Zr8C5 (R-3m)
functional: r2SCAN
imaginary part of the interband dielectric function at 3 eV: 11
imaginary part of the interband dielectric function at 5 eV: 9.3

Fr2NpI6 (Fm-3m)
functional: r2SCAN+rVV10
effective mass of electrons: 5.70 m0